DFT results

compound; system; theory; remark; thermodynamic energy threshold E_thr at 0 K [eV]
gas-phase dissociative electron attachment e⁻ + Sn(acac)2 → Sn(acac) + acac⁻; acac: acetylacetonato; PBE0-D3(BJ)//ωB97X-D3(BJ); not checked against measurements; 0.78
the gas-phase dissociative electron attachment e⁻ + SiCl2(CO) → SiCl(CO) + Cl⁻; -; r2SCAN-D4//ωB97X-D3(BJ); not checked against measurements; -0.13
gas-phase ion-pair formation e⁻ + BHMeCl → BHMe⁺ + Cl⁻ + e⁻; -; PBE0-D3(BJ)//ωB97X-D3(BJ); not checked against measurements; 8.85
gas-phase dissociative electron attachment e⁻ + MoCp2Cl2 → MoCpCl2 + Cp⁻; -; PBE0-D3(BJ)//ωB97X-D3(BJ); not checked against measurements; 0.72
gas-phase dissociative electron attachment e⁻ + CuH(acac) → CuH⁻ + acac; acac: acetylacetonato; B2GP-PLYP-D3(BJ)//ωB97X-D3(BJ); not checked against measurements; 1.76
the gas-phase dissociative electron attachment e⁻ + TiF(OH)3 → TiF(OH)2 + OH⁻; -; PBE0-D3(BJ)//ωB97X-D3(BJ); not checked against measurements; 2.83
gas-phase dissociative ionization e⁻ + SnCl3(NMe2) → SnCl2(NMe2)⁺ + Cl + 2 e⁻; -; PBE0-D3(BJ)//ωB97X-D3(BJ); not checked against measurements; 11.20
O⁻ production by DEA to gas-phase FeOF2 with FeF2 as the neutral fragment; -; PBE0-D3(BJ)//ωB97X-D3(BJ); "not checked against measurements; the double hybrid and the other functionals disagree"; 0.73
gas-phase dissociative ionization e⁻ + ZrMeCl3 → ZrCl3⁺ + CH3 + 2 e⁻; -; r2SCAN-D4//ωB97X-D3(BJ); not checked against measurements; 10.62
gas-phase dissociative electron attachment e⁻ + TeH(OEt) → TeH + OEt⁻; -; PBE0-D3(BJ)//ωB97X-D3(BJ); not checked against measurements; 0.40
gas-phase dissociative ionization e⁻ + SbCl2(OEt) → SbCl(OEt)⁺ + Cl + 2 e⁻; -; PBE0-D3(BJ)//ωB97X-D3(BJ); not checked against measurements; 11.07
Cl⁻ formation via the gas-phase ion-pair process GeCl + e → Cl⁻ + Ge⁺ + e; -; PBE0-D3(BJ)//ωB97X-D3(BJ); not checked against measurements; 8.40
the gas-phase ion-pair formation e⁻ + RuI2(CO) → RuI(CO)⁺ + I⁻ + e⁻; -; ωB97M-V//ωB97X-D3(BJ); not checked against measurements; 7.46
dissociative electron attachment to gas-phase SiH3I yielding SiH3⁻ + I; -; CCSD(T)//ωB97X-D3(BJ); not checked against measurements; 1.69
gas-phase ion-pair formation e⁻ + Si(OH)(OtBu)2 → Si(OH)(OtBu)⁺ + OtBu⁻ + e⁻; -; ωB97M-V//ωB97X-D3(BJ); not checked against measurements; 9.44
S⁻ formation via the gas-phase ion-pair process AlS + e → S⁻ + Al⁺ + e; -; B2GP-PLYP-D3(BJ)//ωB97X-D3(BJ); not checked against measurements; 8.02
process e⁻ + NbCl5(AsH3) → NbCl5⁻ + AsH3 (DEA, gas phase); -; ωB97M-V//ωB97X-D3(BJ); "not checked against measurements; far from the other functionals"; -3.01
Bi⁺ + SiH3 + 2e⁻ product channel in the electron ionization of gas-phase Bi(SiH3); -; r2SCAN-D4//ωB97X-D3(BJ); "not checked against measurements; an atom's spin-orbit lowering may be too small"; 9.42
the gas-phase dissociative electron attachment e⁻ + In(CF3) → In⁻ + CF3; -; ωB97M-V//ωB97X-D3(BJ); "not checked against measurements; an atom's spin-orbit lowering may be too small"; 2.27
F⁻ production by DEA to gas-phase TaF4(OH) with TaF3(OH) as the neutral fragment; -; r2SCAN-D4//ωB97X-D3(BJ); not checked against measurements; 2.83
gas-phase dissociative ionization e⁻ + Si(allyl)F3 → SiF3 + allyl⁺ + 2 e⁻; -; CCSD(T)//ωB97X-D3(BJ); not checked against measurements; 11.73
the gas-phase dissociative electron attachment e⁻ + SbCl2(OMe) → SbCl2 + OCH3⁻; -; B2GP-PLYP-D3(BJ)//ωB97X-D3(BJ); not checked against measurements; 1.65
gas-phase dissociative electron attachment e⁻ + ZnH(iPr) → ZnH + iPr⁻; -; B2GP-PLYP-D3(BJ)//ωB97X-D3(BJ); not checked against measurements; 2.97
the gas-phase dissociative electron attachment e⁻ + Mo(CF3)F5 → Mo(CF3)F4⁻ + F; -; ωB97M-V//ωB97X-D3(BJ); not checked against measurements; -0.47
gas-phase dissociative electron attachment e⁻ + Nb(NMe2)3 → Nb(NMe2)2⁻ + NMe2; -; ωB97M-V//ωB97X-D3(BJ); not checked against measurements; 3.02
reaction PH2(NCO)(g) + e⁻ → PH2⁺(g) + NCO⁻(g) + e⁻; -; B2GP-PLYP-D3(BJ)//ωB97X-D3(BJ); not checked against measurements; 9.82
dissociative electron attachment to gas-phase AsCl2Br yielding AsClBr⁻ + Cl; -; PBE0-D3(BJ)//ωB97X-D3(BJ); "not checked against measurements; a ground state's spin is unsure"; 1.40
the gas-phase ion-pair formation e⁻ + AsO2(OH) → AsO2⁺ + OH⁻ + e⁻; -; ωB97M-V//ωB97X-D3(BJ); not checked against measurements; 11.92
electron-impact cracking of PHBr2 gas to PBr2⁺ + H + 2e⁻; -; r2SCAN-D4//ωB97X-D3(BJ); not checked against measurements; 11.35
gas-phase dissociative ionization e⁻ + ZnMe2(NH3) → ZnMe2 + NH3⁺ + 2 e⁻; -; PBE0-D3(BJ)//ωB97X-D3(BJ); not checked against measurements; 10.28
gas-phase dissociative electron attachment e⁻ + InBr3(NHMe2) → InBr3⁻ + HNMe2; -; B2GP-PLYP-D3(BJ)//ωB97X-D3(BJ); not checked against measurements; -0.93
gas-phase ion-pair formation e⁻ + GaBr3(PMe3) → GaBr3⁻ + PMe3⁺ + e⁻; -; PBE0-D3(BJ)//ωB97X-D3(BJ); not checked against measurements; 7.16